Calculated properties

aqueous half-reaction [CrCl2(H2O)4]⁺ + e⁻ ⇌ [CrCl2(H2O)3] + H2O by PBE0-D3(BJ)/SMD//B3LYP-D4 with no outer waters and a literature proton hydration energy (remark: the same calculation in ωB97M-V/SMD missed its lab check; the method's mean absolute error on like measurements is 0.38 V) -> standard reduction potential E° versus the standard hydrogen electrode 0.00 V
the aqueous half-reaction [Cu(OH)(H2O)5]⁺ + e⁻ ⇌ [Cu(OH)(H2O)] + 4 H2O by PBE0-D3(BJ)/SMD//B3LYP-D4 with 12 explicit outer waters (remark: the method's mean absolute error on like measurements is 0.19 V) -> standard reduction potential E° versus the standard hydrogen electrode 0.25 V
aqueous half-reaction [Cu(C3H10N2)(H2O)3]²⁺ + e⁻ ⇌ [Cu(C3H10N2)(H2O)]⁺ + 2 H2O, ligand, in any protonation state: 1,3-diaminopropane by ωB97M-V/SMD//B3LYP-D4 with no outer waters and a literature proton hydration energy (remark: this method missed its lab check; the method's mean absolute error on like measurements is 0.49 V; a structure keeps a stray imaginary mode) -> standard reduction potential E° versus the standard hydrogen electrode 0.40 V
aqueous half-reaction [VOF2(OH)(H2O)2] + e⁻ ⇌ [VOF2(OH)(H2O)]⁻ + H2O by PBE0-D3(BJ)/SMD//B3LYP-D4 with 12 explicit outer waters (remark: the method's mean absolute error on like measurements is 0.19 V; a species may have a lower form) -> standard reduction potential E° versus the standard hydrogen electrode 1.13 V